Relaxed structures from a DFT study of the Ga vacancy at the Ga core of the 30° Shockley partial in GaSb (F-43m)

They can include metastable forms and reference structures, such as a clean host or a free molecule. Learned potentials proposed many of the starting structures, and made any amorphous part.

The defect in the dipole's cell (Ga287Sb288, charge +1), relaxed in r2SCAN:
575
Lattice="23.1983 -21.2788 1.0439 21.9976 21.2788 -0.9209 0 0 17.3492" pbc="T T T"
Sb 13.512 10.186 -0.386
Ga 31.084 11.045 -0.31
Ga 16.034 11.065 -0.253
Sb 18.604 6.643 -0.195
Sb 26.138 6.619 -0.155
Ga 21.115 7.515 -0.159
Ga 28.634 7.498 -0.211
Sb 21.083 10.172 -0.181
Sb 28.595 10.15 -0.227
Ga 23.591 11.048 -0.175
Sb 16.057 13.735 -0.232
Ga 18.58 14.608 -0.157
Ga 26.089 14.586 -0.173
Sb 23.719 3.084 -0.062
Ga 18.673 3.987 -0.117
Ga 26.217 3.964 -0.083
Sb 23.588 13.706 -0.145
Sb 26.115 17.243 -0.098
Sb 18.639 17.27 -0.072
Ga 21.165 18.156 -0.044
Sb 21.354 -0.446 0.088
Sb 29.048 -0.427 0.102
Ga 16.462 0.45 0.067
Ga 23.85 0.431 0.079
Ga 31.614 0.452 0.145
Ga 21.504 -3.1 0.203
Sb 14.018 -0.483 0.152
Ga 14.037 -3.147 0.304
Ga 29.089 -3.081 0.296
Sb 31.69 -7.499 0.442
Ga 11.61 -6.832 0.496
Ga 34.197 -6.541 0.547
Sb 11.626 -4.217 0.504
Sb 34.219 -3.853 0.474
Sb 9.082 -7.596 0.637
Ga 6.604 -3.134 0.764
Ga 36.751 -2.917 0.859
Sb 6.644 -0.455 0.925
Ga 4.206 0.48 1.034
Sb 44.569 -0.454 1.175
Sb 36.717 -0.221 1.215
Ga 42.086 0.452 1.239
Sb 4.565 3.121 1.294
Ga 7.122 3.988 1.369
Ga 37.256 4.061 1.547
Sb 7.18 6.649 1.476
Sb 37.362 6.699 1.633
Sb 34.929 2.871 1.74
Ga 9.716 7.5 1.693
Sb 12.36 3.044 1.831
Ga 32.384 7.528 1.806
Sb 32.352 10.176 1.831
Ga 12.251 11.103 1.756
Sb 14.809 6.638 1.865
Sb 29.899 6.623 1.945
Sb 17.305 10.186 1.928
Ga 27.342 11.033 1.949
Sb 10.363 -0.677 2
Ga 14.866 3.976 1.954
Ga 29.974 3.965 2.004
Sb 22.376 6.626 2.019
Ga 17.326 7.523 1.957
Ga 24.879 7.502 2.011
Sb 24.842 10.157 1.99
Ga 19.822 11.059 1.983
Sb 19.832 13.719 2.013
Sb 27.329 13.685 1.976
Ga 22.344 14.598 2.034
Sb 19.946 3.094 2.075
Sb 27.484 3.079 2.086
Ga 22.45 3.971 2.09
Sb 22.394 17.257 2.116
Ga 24.902 18.15 2.098
Sb 25.159 -0.453 2.237
Ga 27.666 0.423 2.206
Ga 22.766 -17.262 2.333
Sb 17.613 -0.449 2.295
Sb 33.031 -0.262 2.346
Ga 12.732 0.435 2.264
Ga 20.103 0.443 2.253
Sb 20.262 -18.159 2.358
Sb 22.838 -14.606 2.421
Ga 25.348 -13.721 2.435
Ga 22.836 -6.639 2.444
Sb 22.778 -3.983 2.379
Ga 17.756 -3.104 2.399
Ga 25.285 -3.106 2.388
Ga 17.857 -13.711 2.476
Sb 17.858 -11.058 2.513
Sb 25.375 -11.061 2.472
Ga 20.357 -10.175 2.468
Ga 27.889 -10.179 2.522
Sb 20.333 -7.52 2.456
Sb 27.888 -7.517 2.501
Ga 15.316 -6.666 2.534
Sb 15.274 -4.009 2.482
Sb 30.388 -3.957 2.493
Ga 30.405 -6.62 2.585
Ga 10.334 -3.267 2.61
Ga 32.865 -2.916 2.559
Sb 32.939 -11.097 2.688
Ga 12.853 -10.229 2.653
Sb 12.836 -7.585 2.688
Sb 35.461 -7.493 2.743
Ga 7.825 -6.722 2.819
Sb 7.839 -4.077 2.877
Ga 37.981 -6.613 2.951
Sb 38.022 -3.933 3.014
Ga 8.105 0.451 2.986
Ga 40.569 -3.1 3.136
Sb 3.041 -0.46 3.207
Sb 40.733 -0.432 3.349
Ga 0.568 0.459 3.268
Ga 38.236 0.503 3.302
Sb 8.432 3.066 3.524
Sb 38.523 3.148 3.681
Ga 33.671 3.99 3.818
Ga 36.116 7.537 3.824
Ga 10.999 3.882 3.923
Sb 10.994 6.574 3.894
Sb 33.631 6.648 3.949
Ga 13.513 7.502 4.007
Sb 13.512 10.184 3.951
Ga 31.097 11.043 4.015
Sb 18.598 6.635 4.142
Ga 28.641 7.508 4.114
Sb 28.6 10.16 4.106
Ga 16.028 11.08 4.077
Sb 16.041 13.756 4.093
Sb 16.153 3.091 4.166
Sb 31.212 3.072 4.175
Ga 18.668 3.976 4.223
Ga 26.215 3.965 4.241
Sb 26.145 6.621 4.176
Ga 21.11 7.511 4.178
Sb 21.084 10.17 4.153
Ga 23.592 11.048 4.161
Sb 23.599 13.708 4.189
Ga 18.568 14.613 4.176
Ga 26.105 14.592 4.162
Sb 26.153 17.252 4.235
Ga 31.348 0.393 4.253
Sb 23.721 3.085 4.269
Sb 18.62 17.276 4.259
Ga 21.143 18.16 4.291
Sb 28.861 -0.467 4.429
Sb 21.4 -0.45 4.408
Ga 16.296 0.445 4.433
Ga 23.89 0.433 4.39
Sb 23.998 -18.159 4.495
Ga 19.024 -17.26 4.543
Ga 26.52 -17.261 4.515
Ga 21.513 -3.104 4.537
Sb 13.793 -0.478 4.544
Sb 19.088 -14.604 4.631
Sb 26.595 -14.605 4.608
Ga 21.588 -13.718 4.597
Sb 21.603 -11.061 4.635
Ga 24.11 -10.181 4.636
Sb 24.092 -7.525 4.623
Ga 19.077 -6.648 4.627
Sb 19.02 -3.993 4.565
Sb 26.55 -3.996 4.583
Ga 14.011 -3.129 4.644
Ga 29.063 -3.115 4.619
Ga 29.119 -13.727 4.678
Sb 29.155 -11.063 4.704
Ga 16.605 -10.193 4.693
Sb 16.583 -7.54 4.687
Ga 26.603 -6.651 4.653
Sb 14.117 -11.102 4.787
Ga 31.679 -10.183 4.831
Sb 31.69 -7.508 4.779
Ga 11.548 -6.658 4.841
Sb 34.211 -3.892 4.771
Ga 34.206 -6.575 4.885
Sb 11.523 -3.986 4.855
Sb 9.074 -7.585 4.97
Ga 6.666 -3.149 5.093
Ga 36.76 -3.1 5.211
Sb 6.911 -0.481 5.202
Ga 4.41 0.451 5.324
Sb 37.087 -0.44 5.549
Sb 44.458 -0.448 5.512
Ga 41.963 0.46 5.567
Sb 4.594 3.109 5.62
Ga 7.137 3.979 5.687
Sb 7.19 6.643 5.801
Ga 37.363 4.064 5.899
Ga 34.803 0.695 6.034
Sb 37.363 6.702 5.985
Ga 9.722 7.497 6.024
Sb 34.846 3.289 6.102
Ga 32.379 7.517 6.142
Ga 12.252 11.095 6.096
Sb 12.324 3.025 6.188
Sb 14.798 6.621 6.207
Sb 32.353 10.168 6.161
Ga 14.849 3.953 6.298
Ga 29.946 3.98 6.324
Sb 29.89 6.631 6.281
Ga 17.317 7.515 6.291
Ga 24.882 7.5 6.343
Sb 17.301 10.182 6.255
Sb 24.841 10.154 6.326
Ga 27.341 11.027 6.286
Ga 19.819 11.055 6.315
Sb 19.833 13.717 6.338
Sb 27.324 13.679 6.319
Sb 19.952 3.094 6.41
Sb 27.465 3.081 6.422
Ga 22.454 3.971 6.426
Sb 22.379 6.626 6.353
Ga 22.346 14.599 6.361
Sb 22.4 17.258 6.436
Ga 24.91 18.157 6.417
Sb 17.648 -0.454 6.566
Sb 25.109 -0.46 6.594
Sb 32.547 -0.469 6.562
Ga 20.13 0.443 6.55
Ga 27.593 0.428 6.57
Sb 20.238 -18.162 6.701
Ga 22.75 -17.264 6.672
Sb 22.769 -3.988 6.722
Ga 17.758 -3.108 6.723
Ga 25.272 -3.112 6.729
Sb 22.826 -14.609 6.76
Ga 17.859 -13.704 6.817
Ga 25.337 -13.719 6.775
Sb 25.367 -11.063 6.81
Ga 20.355 -10.174 6.81
Sb 20.328 -7.521 6.801
Sb 27.879 -7.527 6.839
Ga 22.83 -6.643 6.786
Sb 15.277 -4.015 6.8
Sb 30.363 -3.983 6.833
Ga 12.573 0.42 6.765
Sb 17.857 -11.055 6.857
Ga 27.884 -10.186 6.863
Ga 15.321 -6.67 6.857
Ga 30.397 -6.645 6.924
Ga 32.896 -3.104 6.911
Sb 32.94 -11.102 7.025
Ga 12.851 -10.235 6.953
Sb 12.839 -7.591 6.952
Sb 35.465 -7.505 7.09
Ga 10.306 -3.263 7.133
Ga 7.82 -6.733 7.162
Sb 7.817 -4.092 7.25
Ga 37.989 -6.639 7.313
Sb 38.027 -3.969 7.406
Ga 40.572 -3.111 7.485
Sb 3.082 -0.45 7.457
Ga 0.599 0.459 7.526
Ga 7.939 0.476 7.489
Sb 10.292 -0.671 7.746
Sb 40.72 -0.443 7.742
Ga 38.223 0.49 7.862
Sb 8.395 3.088 7.879
Sb 38.507 3.142 8.069
Sb 10.984 6.58 8.236
Ga 36.113 7.568 8.177
Ga 10.978 3.894 8.272
Ga 33.608 4.051 8.349
Sb 33.619 6.694 8.318
Ga 13.508 7.501 8.346
Sb 13.514 10.179 8.29
Ga 31.086 11.038 8.342
Sb 28.595 10.15 8.444
Ga 16.036 11.06 8.416
Sb 16.061 13.728 8.436
Sb 16.174 3.089 8.502
Sb 31.162 3.115 8.517
Sb 18.604 6.644 8.477
Sb 26.136 6.619 8.516
Ga 21.117 7.514 8.514
Ga 28.632 7.499 8.461
Sb 21.082 10.172 8.489
Ga 23.591 11.047 8.498
Sb 23.586 13.705 8.526
Ga 18.584 14.601 8.51
Ga 26.089 14.585 8.499
Sb 23.716 3.084 8.611
Ga 18.676 3.987 8.557
Ga 26.211 3.966 8.588
Sb 26.114 17.242 8.573
Sb 18.647 17.261 8.59
Ga 21.17 18.157 8.622
Ga 16.467 0.45 8.742
Ga 23.843 0.431 8.747
Ga 31.311 0.473 8.711
Sb 24.005 -18.161 8.819
Ga 26.529 -17.265 8.837
Sb 14.022 -0.483 8.827
Sb 28.85 -0.463 8.754
Sb 21.349 -0.448 8.76
Ga 19.017 -17.265 8.892
Sb 26.599 -14.609 8.935
Ga 21.581 -13.723 8.938
Sb 19.006 -3.985 8.906
Sb 26.548 -3.994 8.919
Ga 21.501 -3.101 8.878
Sb 19.079 -14.609 8.975
Ga 29.126 -13.739 9.009
Sb 21.602 -11.066 8.974
Sb 29.155 -11.073 9.041
Ga 16.596 -10.183 9.034
Ga 24.108 -10.183 8.976
Sb 16.569 -7.531 9.029
Sb 24.093 -7.527 8.961
Ga 26.603 -6.65 8.992
Ga 19.064 -6.641 8.967
Ga 14.038 -3.147 8.978
Ga 29.06 -3.114 8.968
Sb 14.099 -11.062 9.128
Sb 31.687 -7.515 9.122
Ga 31.678 -10.191 9.168
Ga 11.61 -6.834 9.169
Ga 34.206 -6.587 9.229
Sb 11.627 -4.218 9.177
Sb 34.226 -3.904 9.156
Sb 9.083 -7.602 9.3
Ga 6.604 -3.136 9.435
Ga 36.771 -3.037 9.582
Sb 6.643 -0.457 9.592
Ga 4.205 0.479 9.697
Sb 44.571 -0.453 9.82
Ga 42.091 0.453 9.876
Sb 36.908 -0.386 10.028
Sb 4.566 3.119 9.965
Ga 7.122 3.986 10.042
Sb 7.179 6.647 10.151
Ga 37.315 4.06 10.281
Sb 37.358 6.697 10.326
Ga 9.716 7.497 10.368
Ga 12.253 11.091 10.434
Sb 12.361 3.043 10.506
Sb 34.835 3.215 10.508
Sb 14.81 6.637 10.541
Ga 32.355 7.576 10.491
Sb 32.343 10.21 10.503
Ga 14.867 3.976 10.629
Sb 29.888 6.634 10.627
Ga 17.327 7.522 10.631
Sb 17.306 10.184 10.602
Ga 27.343 11.032 10.624
Sb 27.329 13.684 10.649
Sb 10.361 -0.678 10.674
Ga 29.948 3.979 10.719
Sb 22.378 6.627 10.694
Ga 24.882 7.501 10.688
Sb 24.843 10.157 10.664
Ga 19.823 11.057 10.655
Sb 19.834 13.716 10.685
Ga 22.345 14.598 10.705
Sb 19.95 3.096 10.752
Sb 27.465 3.084 10.769
Ga 22.454 3.972 10.77
Sb 22.395 17.256 10.786
Ga 24.903 18.15 10.769
Sb 25.121 -0.457 10.925
Sb 32.511 -0.443 10.894
Ga 12.731 0.434 10.938
Ga 20.113 0.446 10.934
Ga 27.605 0.431 10.916
Sb 20.261 -18.164 11.033
Ga 22.765 -17.264 11.003
Sb 17.621 -0.445 10.972
Sb 22.833 -14.609 11.095
Ga 25.345 -13.726 11.11
Sb 25.368 -11.068 11.147
Ga 20.354 -10.175 11.145
Sb 20.33 -7.521 11.132
Ga 22.831 -6.64 11.121
Sb 22.771 -3.986 11.056
Ga 17.758 -3.1 11.075
Ga 25.275 -3.109 11.07
Ga 17.852 -13.705 11.16
Sb 17.856 -11.056 11.19
Ga 27.883 -10.19 11.198
Sb 27.875 -7.531 11.177
Ga 15.317 -6.66 11.209
Sb 15.276 -4.005 11.156
Sb 30.348 -3.988 11.178
Ga 32.855 -3.066 11.245
Ga 12.853 -10.221 11.332
Ga 30.39 -6.647 11.264
Ga 10.334 -3.268 11.283
Sb 32.94 -11.102 11.366
Sb 12.837 -7.579 11.363
Sb 35.474 -7.509 11.429
Ga 34.811 0.704 11.36
Ga 7.827 -6.729 11.488
Sb 7.839 -4.081 11.548
Ga 38.004 -6.652 11.641
Sb 38.062 -3.99 11.721
Ga 8.1 0.449 11.659
Ga 40.608 -3.123 11.814
Sb 3.045 -0.46 11.87
Ga 0.573 0.458 11.925
Sb 40.882 -0.467 12.035
Ga 38.415 0.402 12.119
Sb 8.43 3.064 12.198
Sb 38.545 3.088 12.384
Ga 36.119 7.558 12.518
Ga 10.998 3.881 12.598
Sb 10.994 6.573 12.57
Sb 13.513 10.181 12.632
Ga 33.637 4.167 12.672
Sb 33.599 6.774 12.658
Ga 13.513 7.501 12.684
Ga 31.094 11.053 12.7
Sb 16.154 3.093 12.842
Sb 18.599 6.637 12.818
Ga 28.641 7.511 12.806
Sb 21.084 10.171 12.829
Sb 28.6 10.163 12.786
Ga 23.593 11.05 12.836
Ga 16.033 11.067 12.76
Sb 16.052 13.736 12.785
Ga 26.104 14.592 12.836
Sb 31.222 3.088 12.864
Ga 18.669 3.978 12.899
Ga 26.22 3.966 12.939
Sb 26.146 6.622 12.859
Ga 21.112 7.513 12.854
Sb 23.598 13.709 12.864
Ga 18.577 14.599 12.857
Sb 18.635 17.258 12.945
Sb 26.149 17.253 12.909
Sb 23.725 3.088 12.953
Ga 21.153 18.153 12.969
Sb 28.829 -0.455 13.123
Sb 21.408 -0.444 13.097
Ga 16.297 0.447 13.108
Ga 23.9 0.437 13.098
Ga 31.303 0.411 13.091
Sb 24.001 -18.16 13.163
Ga 19.024 -17.266 13.221
Ga 26.523 -17.261 13.185
Sb 19.023 -3.987 13.241
Ga 21.515 -3.099 13.216
Sb 13.794 -0.476 13.219
Sb 19.088 -14.609 13.308
Sb 26.597 -14.605 13.281
Ga 21.587 -13.72 13.273
Sb 21.603 -11.063 13.31
Ga 24.109 -10.18 13.312
Sb 24.091 -7.524 13.298
Ga 19.08 -6.641 13.303
Ga 26.602 -6.648 13.331
Sb 26.549 -3.993 13.26
Ga 14.01 -3.126 13.319
Ga 29.057 -3.103 13.316
Ga 29.121 -13.725 13.352
Sb 29.157 -11.061 13.38
Ga 16.609 -10.179 13.371
Sb 16.587 -7.529 13.362
Sb 14.125 -11.086 13.465
Ga 31.682 -10.178 13.506
Sb 31.697 -7.502 13.456
Ga 11.547 -6.652 13.516
Sb 11.522 -3.982 13.53
Sb 34.245 -3.874 13.469
Sb 9.072 -7.577 13.648
Ga 34.215 -6.56 13.555
Ga 6.665 -3.153 13.767
Ga 36.82 -3.066 13.89
Sb 6.904 -0.483 13.876
Ga 34.918 0.692 13.883
Ga 4.402 0.451 14
Sb 44.52 -0.458 14.194
Sb 37.228 -0.455 14.321
Ga 42.049 0.457 14.26
Sb 4.592 3.109 14.295
Ga 7.136 3.979 14.362
Sb 7.19 6.644 14.476
Ga 37.36 4.049 14.58
Sb 37.375 6.691 14.658
Ga 9.722 7.5 14.698
Sb 34.888 3.202 14.759
Ga 12.25 11.107 14.77
Sb 12.322 3.025 14.863
Sb 14.798 6.622 14.884
Ga 32.367 7.558 14.868
Sb 17.303 10.178 14.939
Sb 32.348 10.199 14.86
Ga 14.848 3.953 14.974
Ga 29.974 3.968 15.03
Sb 22.379 6.628 15.03
Sb 29.894 6.626 14.968
Ga 17.318 7.513 14.97
Ga 24.882 7.502 15.023
Sb 24.841 10.156 15.003
Ga 27.341 11.03 14.965
Ga 19.821 11.053 14.995
Sb 19.835 13.714 15.024
Sb 27.323 13.681 14.995
Ga 22.348 14.597 15.04
Sb 19.952 3.096 15.087
Sb 27.485 3.081 15.113
Ga 22.454 3.973 15.106
Sb 22.401 17.257 15.12
Ga 24.91 18.156 15.097
Sb 17.647 -0.452 15.243
Sb 32.788 -0.357 15.191
Ga 20.128 0.445 15.231
Ga 22.762 -17.261 15.343
Sb 25.151 -0.448 15.298
Ga 27.653 0.429 15.315
Sb 20.258 -18.159 15.371
Sb 22.835 -14.605 15.433
Ga 25.343 -13.713 15.448
Sb 22.777 -3.981 15.398
Ga 17.759 -3.106 15.398
Ga 25.281 -3.102 15.411
Ga 12.569 0.42 15.439
Ga 17.861 -13.701 15.491
Sb 17.862 -11.051 15.529
Sb 25.374 -11.055 15.484
Ga 20.359 -10.17 15.485
Ga 27.89 -10.174 15.537
Sb 20.333 -7.516 15.475
Sb 27.891 -7.513 15.512
Ga 15.322 -6.665 15.532
Ga 22.836 -6.636 15.462
Sb 15.277 -4.01 15.476
Sb 30.39 -3.95 15.508
Ga 12.852 -10.223 15.63
Sb 12.839 -7.582 15.627
Ga 30.408 -6.615 15.594
Ga 32.908 -3.003 15.568
Sb 32.941 -11.098 15.7
Sb 35.462 -7.489 15.768
Ga 7.819 -6.732 15.843
Ga 10.305 -3.262 15.808
Sb 7.815 -4.091 15.928
Ga 37.989 -6.637 15.994
Sb 38.033 -3.969 16.09
Sb 3.089 -0.451 16.145
Ga 40.579 -3.115 16.162
Ga 0.608 0.459 16.226
Ga 7.934 0.475 16.164
Sb 10.288 -0.67 16.421
Sb 40.818 -0.456 16.42
Ga 38.335 0.438 16.602
Sb 8.392 3.088 16.554
Sb 38.543 3.124 16.731
Ga 36.116 7.572 16.839
Ga 10.976 3.895 16.946
Sb 10.983 6.582 16.91
Ga 33.722 3.981 17.038
Sb 33.649 6.646 16.986
Ga 13.507 7.505 17.02
Sb 16.171 3.089 17.177
Sb 31.241 3.091 17.194
Sb 24.007 -18.158 17.497
Ga 26.53 -17.264 17.514
Ga 19.025 -17.259 17.558
Sb 19.095 -14.603 17.644
Sb 26.602 -14.606 17.61
Ga 21.592 -13.715 17.611
Sb 21.612 -11.058 17.647
Sb 24.107 -7.515 17.634
Ga 19.067 -6.639 17.641
Sb 19.008 -3.984 17.58
Sb 26.574 -3.974 17.591
Ga 29.127 -13.734 17.683
Sb 29.158 -11.066 17.715
Ga 16.6 -10.182 17.706
Ga 24.118 -10.172 17.651
Sb 16.571 -7.529 17.702
Ga 26.619 -6.632 17.666
Sb 14.103 -11.058 17.797
Ga 31.68 -10.178 17.841
